First-principles data

- InAlP2 in P-4m2, #115, tantalum-on-indium substitution: DD-RSH-CAM emission bandwidth at 300 K for hole capture by a center of charge 0 0.22 eV
- MgO in Fm-3m, Pb on Mg's site, net spin 1 μB at charge +1 and 0 μB at charge 0: HISS (remark: such values missed their lab check) Franck–Condon shift dFC in charge state +1, from the geometry of charge state 0 1.26 eV, electron–phonon coupling strength (Huang–Rhys factor) in charge state +1, from the geometry of charge state 0 15, effective phonon energy ħΩ in charge state +1, along the +1/0 configuration coordinate 78 meV, Franck–Condon shift dFC in charge state 0, from the geometry of charge state +1 1.36 eV, electron–phonon coupling strength (Huang–Rhys factor) in charge state 0, from the geometry of charge state +1 16, effective phonon energy ħΩ in charge state 0, along the +1/0 configuration coordinate 81 meV
- Si-O hydrolysis in Si(NH2)(OH)2-OSiH3 (SiON cluster model, aqueous, NH3-assisted), with 3 extra explicit water molecules and 1 M etchant, via an associative route: ωB97M-V/SMD//B3LYP-D4 (remark: this method missed its lab check; probably overstates the barrier, as another protonated group would leave first) gas-phase electronic contribution to the activation free energy at 25 °C 110.0 kJ mol⁻¹, continuum solvation component of the Gibbs free energy barrier at 25 °C -41.2 kJ mol⁻¹, ZPE correction to the activation free energy at 25 °C -5.2 kJ mol⁻¹, ΔH_therm contribution to ΔG‡(25 °C) -0.1 kJ mol⁻¹, ΔG‡ − ΔH‡ at 25 °C (entropic term, −TΔS‡) -1.4 kJ mol⁻¹
- an antiparallel bilayer of GaSe-type AlSe on GaSe in AbbA AccA stacking, sites lettered from the bottom, anions in capitals, strained to a common lattice: DFT (LDA) (remark: not checked against measurements) energy relative to AbbA BaaB stacking 52.69 meV per unit cell, interlayer distance between facing atomic planes 3.826 Å, potential step (top vacuum minus bottom vacuum) 12.8 mV